Computed values

When a Si atom (bonded to 3 Si at 2.34 to 2.39 Å; 0.0 Å from the defect's centre; 1.1 Å into the Si from the interface) at a Si dangling bond (backed by three Si, a centre of the Pb family) (charge 0; spin moment 1 μB; 1.1 Å into the Si from the interface) in a stack of SiO<sub>2</sub>-covered Si(001) (model #2) is calculated with DFT-HSE06 (remark: one small model of the interface), the ground-state intrinsic atomic orbital (IAO) charge on the silicon atom is -0.10 e.